Computed values

At the PBEsol level, In2SSe2 [I41md] shows a mean electronic dielectric constant ε∞ of 5.468 and a mean long-wavelength refractive index of 2.338.

At the EV93 level, Y2ScAlO6 [R-3] shows a computed band gap of 4.69 eV.

According to optB88-vdW, Pt2Mo-type VNi2 [Immm] (-2.4% biaxial strain in the (001) plane, other dimensions held) has a mean density of states in a window of roughly ±0.2 eV centred on EF of 0.800 states/eV per atom and a Fermi velocity averaged over the Fermi surface of 3.715 10⁵ m/s.

At the LDA level, LiAgF2 [R-3m] shows a volume of 11.1 Å3/atom.

According to PBEsol, ZrSi5C6 [R3] has a Debye temperature from elastic wave velocities of 854.2 K.

At the r2SCAN level, Ca2AuGa3 [Cm] (under uniaxial strain of -2.4% in the [001] direction) shows a volume of 20.8 Å3/atom.

According to rev-vdW-DF2, Fe2Ni3Pt [P4/mmm] has a computed band gap of 0.00 eV.

At the HSE06 level, Sc3CuO6 [P-1] (under biaxial strain of +1.5% in the (010) plane) shows a computed direct band gap of 2.371 eV.